Computed values

Task: estimate the ωB97X-D3(BJ) result for the gas-phase reaction Si(OCH3)3(CH2CH2CH3) + Si(OH)(OSiH3)3 → Si(OH)(OCH3)2(CH2CH2CH3) + Si(OCH3)(OSiH3)3 (second reactant: a molecular model of a lone silanol; surface modeled: silica).
Answer: entropy change at 298 K and 1 bar from the separated reactants to the singlet activated complex of step 1 of 2 -283.0 J/(mol K) and zero-point correction to the barrier measured from the separated reactants for step 1 of 2 on the singlet pathway 14.9 kJ mol⁻¹

Q: What does ωB97X-D3(BJ) give for the O-atom transfer Pt(PF3)3(g) + N2O(g) → PtO(PF3)3(g) + N2(g)?
A: The transition-state entropy at 298 K and 1 bar relative to the separated reactants, triplet path, step 2 of 2 is -124.2 J/(mol K) and the ΔZPE‡ (triplet path, step 2 of 2, relative to separated reactants) is -8.3 kJ mol⁻¹.

Task: estimate the ωB97X-D3(BJ) result for the gas-phase ligand exchange TiF4 + SnCl4 → TiClF3 + SnCl3F.
Answer: entropy change at 298 K and 1 bar from the separated reactants to the singlet activated complex of step 1 of 2 -155.8 J/(mol K) and zero-point correction to the barrier measured from the separated reactants for step 1 of 2 on the singlet pathway 2.9 kJ mol⁻¹

Task: estimate the ωB97X-D3(BJ) result for the protolytic elimination of HF from IrHF5 + H2 to form IrH2F4 in the gas phase.
Answer: transition-state entropy at 298 K and 1 bar (relative to the separated reactants, doublet path, step 1 of 2) -102.0 J/(mol K) and zero-point contribution to the transition-state enthalpy (relative to the separated reactants, doublet path, step 1 of 2) -0.9 kJ/mol

Q: What does ωB97X-D3(BJ) give for the gas-phase reaction of TaI5 with HN(CH3)2 to form Ta(N(CH3)2)I4 by proton transfer and HI elimination?
A: The entropy change at 298 K and 1 bar from the separated reactants to the singlet activated complex of step 1 of 2 is -179.0 J/(mol K) and the zero-point correction to the barrier measured from the separated reactants for step 1 of 2 on the singlet pathway is 5.5 kJ mol⁻¹.

Task: estimate the ωB97X-D3(BJ) result for the gas-phase addition MoO2(acac)2 + BCl3 → MoO(BCl2O)(acac)2Cl (acac: acetylacetonate).
Answer: entropy change at 298 K and 1 bar from the separated reactants to the singlet activated complex of step 2 of 2 -194.8 J/(mol K) and zero-point correction to the barrier measured from the separated reactants for step 2 of 2 on the singlet pathway 4.5 kJ mol⁻¹